First-principles data

LDA run on Si2N2O [Cmc21] (remark: doubtful: it includes the strain energy of another functional's geometry) finished: formation energy = -2.07 eV/atom [measured: formation enthalpy -1.84 eV/atom (sinoite, 298.15 K)]
MACE-MPA-0 (machine-learned potential) run on MgHg3S2O2 [P3m1] finished: formation energy = -0.60 eV/atom
MACE-MPA-0 (machine-learned potential) run on Si2GeO6 [C222] finished: formation energy = -2.55 eV/atom
SevenNet-l3i5 (machine-learned potential) run on Mg2GeSiN4 [Pc] finished: formation energy = -0.91 eV/atom
PET-OMat-S (machine-learned potential) run on RuNiAgAl2 [I4mm] finished: formation energy = -0.42 eV/atom
MACE-MPA-0 (machine-learned potential) run on Cs3BiSbBr9 [P3m1] finished: formation energy = -1.40 eV/atom
r2SCAN+D3(BJ) run on LiSbSe2 [P4/nmm], 2D slab, 1 layer (remark: doubtful: it includes the strain energy of another functional's geometry) finished: formation energy = -0.64 eV/atom
PET-MAD-S 1.6 (machine-learned potential) run on Cs3BiAs2F18 [P-3] finished: formation energy = -2.60 eV/atom
MACE-MPA-0 (machine-learned potential) run on InGa2N3 [Imm2] finished: formation energy = -0.32 eV/atom
WC run on Cs2KGaCl6 [F-43m] finished: formation energy = -1.88 eV/atom
r²SCAN run on CsRbCd2Br6 [Fm-3m] finished: formation energy = -1.56 eV/atom
PBE run on indium(II) telluride [I4/mcm] (remark: doubtful: it includes the strain energy of another functional's geometry) finished: formation energy = -0.27 eV/atom [measured: formation enthalpy -17.2 kcal/mol (298 K)]
rSCAN run on Na2GeS3 [Cmc2_1] (remark: doubtful: it includes the strain energy of another functional's geometry) finished: formation energy = -0.99 eV/atom
PBEsol run on CrB4 [Immm] finished: formation energy = -0.34 eV/atom
r2SCAN+D3(BJ) run on W2Mo3S3Se7 [Cm], 2D slab, 1 layer finished: formation energy = -0.72 eV/atom
revTPSS run on Cd3ZnSe4 [Pmm2] (remark: doubtful: it includes the strain energy of another functional's geometry) finished: formation energy = -0.56 eV/atom
optB88-vdW run on TaPtAs2Br2 [Pm] (remark: doubtful: it includes the strain energy of another functional's geometry) finished: formation energy = -0.41 eV/atom
LDA run on L10 CoNi (remark: doubtful: it includes the strain energy of another functional's geometry) finished: formation energy = 0.01 eV/atom
r2SCAN+D3(BJ) run on indium gallium zinc oxide [R3m] finished: formation energy = -1.91 eV/atom
PBE run on YScIn2N4 [Cm] finished: formation energy = -0.73 eV/atom
SevenNet-0 (machine-learned potential) run on VPtNi [Imm2] finished: formation energy = -0.44 eV/atom
PBE run on In2ScAlO6 [Cm] finished: formation energy = -2.30 eV/atom
SevenNet-l3i5 (machine-learned potential) run on cadmium(II) iodide [R3m], 2D slab, 1 layer (remark: doubtful: it includes the strain energy of another functional's geometry) finished: formation energy = -0.71 eV/atom
r²SCAN run on Nb2AsP [Imm2] finished: formation energy = -0.95 eV/atom
SCAN run on Hf4Sn3 [P6/mmm] (remark: doubtful: it includes the strain energy of another functional's geometry) finished: formation energy = -0.11 eV/atom
LDA run on ScYO3 [R3c] finished: formation energy = -3.96 eV/atom
MACE-MPA-0+D3(BJ) (machine-learned potential) run on BiSbSeTe2 [Pm] finished: formation energy = -0.25 eV/atom
PBEsol run on InGaAlAs3 [Pm] finished: formation energy = -0.30 eV/atom
PET-OMat-S (machine-learned potential) run on AgCrSeTe [R3m] finished: formation energy = -0.06 eV/atom
r²SCAN run on PbSbAsO6 [P312] finished: formation energy = -1.52 eV/atom
MACE-MPA-0 (machine-learned potential) run on ZrTi2N3 [P2/m] finished: formation energy = -1.70 eV/atom
SevenNet-0 (machine-learned potential) run on rock-salt lanthanum monoarsenide finished: formation energy = -1.57 eV/atom [measured: formation enthalpy -73 kcal/mol (NaCl structure)]